Calculated properties

Q: What does LDA (VWN) give for Rh₆SnPb intermetallic (Cmmm) (remark: doubtful: it includes the strain energy of another functional's geometry)?
A: The energy of mixing from Rh3Sn and Rh3Pb in the I4/mmm structure is 1.955 meV/atom.